rhombohedral Li-Ca-Pd compound LiCa2Pd3 (R-3m)
functional: r2SCAN meta-GGA
volume per atom: 18.6 Å^3/atom